* baddeleyite-type hafnium oxide, Coᵢ, net spin 2 μB at charge +1 and 1 μB at charge 0, in a metastable form at charge +1: DD-r2SCAN + one-dimensional multiphonon theory with HSE06 coupling (remark: near or past the s-wave limit, so it only shows fast capture; such values missed their lab check badly, and real capture can be far faster) σn (direct multiphonon, 300 K, q = +1) 1.6e-13 cm²